An In atom (bonded to 6 O; to 5 O without the defect; 3.94 Å from the defect) at an O vacancy with one H 2.6 Å away (charge -1; as H on metal; the missing O was bonded to 1 In, 1 Ga and 2 Zn; the metals nearest to the vacant site are Ga at 1.6 Å, In at 1.7 Å, Zn at 2.2 Å, Zn at 2.3 Å and Zn at 3.6 Å) in amorphous In-Ga-Zn-O (In:Ga:Zn = 2:1:1) was studied in r2SCAN (remark: not checked against measurements; a learned potential made the glass; metals trap two of the electrons, and in HSE06 such forms are almost never as stable as charge +1; without the cell's charged background, about 0.2 eV higher per unit of positive charge; with the core hole its sign may differ), where its In 1s binding energy shift in the initial-state approximation, relative to the In mean in the pristine film equals 0.05 eV and its In 1s binding energy shift without final-state effects, relative to the same atom in the absence of the defect equals -0.09 eV.

Within r²SCAN ΔSCF on r²SCAN+rVV10 geometries, a C atom (bonded to 2 H and 2 C) of intact adsorbed CpH on Ir(111)-(2×2)-O (θ = 1/4, fcc sites) (coverage 0.98 per nm²) (remark: not checked against measurements; a bond of the surface opens) is found to have a core-level C 1s binding-energy shift (relative to C bonded to 2 H and 2 C in gaseous CpH, after adding the adsorbate-free surface's work function) of -1.11 eV, an initial-state part of the C 1s shift (relative to C bonded to 2 H and 2 C in gaseous CpH, after adding the adsorbate-free surface's work function) of 1.34 eV and a final-state (screening) part of the C 1s shift (relative to C bonded to 2 H and 2 C in gaseous CpH, after adding the adsorbate-free surface's work function) of -2.45 eV.

A Ga atom (bonded to 4 O; 3.15 Å from the defect) at an O vacancy (charge +2; the missing O was bonded to 2 In and 1 Zn; nearest metals Zn at 2.2 Å, In at 2.6 Å, In at 2.6 Å, Zn at 2.9 Å and In at 3.1 Å) in amorphous In-Ga-Zn-O (In:Ga:Zn = 3:1:2) was studied in HSE06 on r²SCAN geometries (remark: such values missed their lab check; a learned potential made the glass), where its quadrupole interaction constant C_Q of the ⁷¹Ga nucleus equals -10.5 MHz.

Within ωB97X-D3(BJ), the gas-phase ligand exchange SiH2I2 + Ga(CH3)3 → SiHI2CH3 + GaH(CH3)2 is found to have a ΔS‡ (298 K, 1 bar, singlet path, vs. separated reactants) of -187.3 J/(mol K) and a zero-point energy correction to the activation enthalpy from separated reactants (singlet pathway) of 10.5 kJ/mol.